crystal; symmetry; method; volume [Å³/atom]
CsCuThS3; Cmcm; r2SCAN; 28.1
pyrochlore Lu2V2O7; -; PBE0; 11.0